{"compound": "Al2GaInScN5", "space_group": "C2221, #20", "method": "DFT-HSE06", "mixing energy relative to In2GaAl2N5 and Sc2GaAl2N5 in the I-4m2 structure [meV atom⁻¹]": -9.536}